First-principles data

When Hf2Bi (I4/mmm) is calculated with DFT-r2SCAN, the shear modulus is 60 GPa and the Young's modulus is 152 GPa.